DFT results

Sn3S2Se2Te2 (space group P3m1, trigonal), in the Pt3S2Se2Te2 lattice by r2SCAN+D3(BJ) => computed band gap 0.0 eV
LaTeO3F (space group P-1, triclinic) by PBEsol => computed band gap 3.6 eV
H4SnN2F2 (space group C2/m, monoclinic) by LDA => computed band gap 3.1 eV
Na2AsH (space group I4mm, tetragonal) by HSE06 => computed band gap 1.7 eV
BaMgOPo (space group P63mc, hexagonal), under biaxial strain of +3% in the (0001) plane by HSE06 => computed band gap 2.6 eV
Ca3STe2 (space group P-3m1) by HSE06 => computed band gap 2.2 eV
3C-aluminium nitride, applied [110]–[001] shear of +3.38% by PBEsol => computed band gap 3.0 eV; vs observed: unstrained AlN (zinc blende, F-43m): band gap 5.34 eV (indirect)
BeCuAgSnTe4 (space group I-4, tetragonal) by HSE06 (remark: doubtful) => computed band gap 0.4 eV
Ta4WV (space group P4/mmm, tetragonal) by HSEsol => computed band gap 0.0 eV
Li3ClBr2 (space group Imm2, orthorhombic) by HSE06 => computed band gap 6.3 eV
LuIn6GaN8 (space group P3m1, trigonal) by r2SCAN+SOC => computed band gap 0.5 eV
V3B4 (space group Immm, orthorhombic), +2% strain along [100], no Poisson relaxation by HISS => computed band gap 0.0 eV
K2AuCuTe2 (space group C2/m) by r2SCAN+D4 => computed band gap 1.5 eV
B3As2Sb (space group Imm2, orthorhombic), (010) biaxial strain, ε∥ = +2.4%, ε⊥ = 0 by PBEsol => computed band gap 0.8 eV
chalcopyrite silver indium ditelluride, at a pressure of 2 GPa by rMS-RPBEl => computed band gap 0.3 eV; vs observed: AgInTe2 (chalcopyrite, I-42d) at ambient pressure: band gap 0.97 eV (300 K)
K2CuAs (space group Cmcm, orthorhombic) by PBEsol => computed band gap 1.1 eV
HfOsIrAl (space group F-43m, cubic) by vdW-DF => computed band gap 0.2 eV
Mg4Sc4CoNi (space group Cmmm, orthorhombic) by PBEsol+SOC => computed band gap 0.0 eV
Hf2TiSe3Te3 (space group P3m1, trigonal), at a pressure of 2 GPa by N12-SX => computed band gap 0.0 eV
copper monoxide (space group R3m, rhombohedral) by PBEsol => computed band gap 0.0 eV
chalcopyrite zinc germanium diarsenide, ε_[100] = -2%, uniaxial by PBEsol => computed band gap 0.2 eV; vs observed: unstrained ZnGeAs2 (chalcopyrite, I-42d): band gap 1.15 eV (at Γ)
zinc blende tin monocarbide by PBE0-1/3 => computed band gap 2.7 eV
rhombohedral potassium metaniobate (space group R3m, rhombohedral), applied [11-20]–[1-100] shear of +3% by BLYP => computed band gap 2.2 eV
Pb3MgGeTe5 (space group R3m, rhombohedral) by PBEsol0 => computed band gap 1.4 eV
CuGaW2O6 (space group R3, rhombohedral), (0001) biaxial strain, ε∥ = +1.6%, ε⊥ = 0 by HISS => computed band gap 0.0 eV
K2NbBiO6 (space group Fm-3m, cubic) by QSGW => computed band gap 2.9 eV
LaZn5P (space group P4/mmm), on the lattice of LaPd5P by BEEF-vdW => computed band gap 0.0 eV
Mo3WO12 (space group P1) by r2SCAN => computed band gap 2.1 eV
ordered Ge0.125Si0.875 (space group P-4m2, tetragonal), (001) biaxial strain, ε∥ = +4.5%, ε⊥ = 0 by MGGAC => computed band gap 0.8 eV
In3GaAl2As6 (space group Pmm2, orthorhombic) by GW (G₀W₀@r2SCAN) => computed band gap 1.3 eV
Y2Si2CN6 (space group Immm) by PBE0 => computed band gap 2.2 eV
Cu2CaGeTe4 (space group I-42m, tetragonal) by HSE03 => computed band gap 1.2 eV